At the PET-OMat-S (machine-learned potential) level, ScPt2In (P63/mmc) shows an elastic modulus C44 of 19.22 GPa, a ν (Hill average) of 0.394, a longitudinal wave speed c_L in a polycrystal of 3.828 km s⁻¹, a transverse elastic wave velocity in the polycrystal of 1.599 km s⁻¹ and a θ_D^el of 201.2 K.

At the PBEsol level, Zr2TiPt (P4/mmm) (with the lattice vectors of Zr2TiNi) (remark: without LO-TO splitting) shows a highest-frequency Γ mode without LO–TO splitting of 278 cm-1.

At the RPA@r2SCAN level, W5Pt (Cmmm) (remark: doubtful: it includes the strain energy of another functional's geometry) shows a formation enthalpy of 0.13 eV per atom.

According to GAM, Rb4BeAs2 (R-3m) (remark: doubtful) has a direction-averaged optical dielectric constant of 4.821 and a directionally averaged long-wavelength refractive index of 2.196.

At the HSE06 level, LaGaSe2 (P21) (pressurized to 2 GPa) shows a computed energy band gap of 1.03 eV.

At the PBEsol level, B2AsSb (R3m) (-1.5% axial strain in the [1-100] direction) shows a minimum optical phonon frequency ω_min at the Γ point (imaginary modes negative) of 109.0 cm-1, an average κ_L at 300 K of 293.7 W m⁻¹ K⁻¹, a κ_L (⊥ c, 300 K) of 343.4 W m⁻¹ K⁻¹, a κ_L,c(300 K) of 194.2 W m⁻¹ K⁻¹ and an orientation-averaged phonon thermal conductivity at 300 K for isotopically pure material of 366.0 W m⁻¹ K⁻¹.

At the SG4 level, Nb6MoW2Pt3 (Immm) shows an atomic volume of 16.4 Å³/atom.

According to r2SCAN+D4, wurtzite InAs (P63mc) ((0001) in-plane biaxial strain of -4.5%) has an E(ε) − E(0) of 49.64 meV atom⁻¹ and a mean in-plane stress σ_∥ (positive = tensile) of -6.589 GPa.

According to LDA, TiSiC2 (P-4m2) has a bulk elastic modulus of 199 GPa.

According to rSCAN, Sb2Se2Te (R3m) (-3% axial strain in the [0001] direction) has a computed smallest direct gap of 0.391 eV.

At the r²SCAN level, χ-WCo3 (uniaxial strain ∥ [0001]: -3%, transverse dimensions constant) shows a mean nearest-neighbour distance of 2.457 Å, a d_min(W–first shell) of 2.495 Å and a maximum first-shell bond length around tungsten of 2.527 Å.

At the PBEsol level, CaY2Pt3 (P4/mmm) shows a resistivity ρ at 300 K of 8.4 μΩ·cm.

At the HSE06 level, Sr4ZnAu (P4/mmm) (remark: without LO-TO splitting) shows a highest-frequency Γ mode without LO–TO splitting of 115 cm-1.

According to PBEsol, Al2Se3 (Cc) (+2% biaxial strain in the (001) plane) (remark: without LO-TO splitting) has a highest-frequency Γ mode without LO–TO splitting of 412 cm-1.

At the PET-OMat-S (machine-learned potential) level, TaRhPb (F-43m) shows an atomic volume of 20.7 Å³/atom.

At the r²SCAN level, HfZrAg (I4mm) shows a D(E) averaged from about 0.2 eV below to about 0.2 eV above E_F of 0.434 states/eV per atom, a mean carrier speed at the Fermi energy of 4.594 10⁵ m/s, a Drude plasma energy ħω_p averaged over directions of 3.642 eV, an intraband plasma frequency ω_p (E ∥ ab) of 3.642 eV, an ω_p ∥ c of 3.643 eV and an orientationally averaged ρλ figure of merit of 19.82 10⁻¹⁶ Ω m².